DFT results

α-Bi2SeO5 in Aem2, +1.5% uniaxial strain along [001]
functional: PBE+D3(BJ)
electron effective mass: 0.61 m0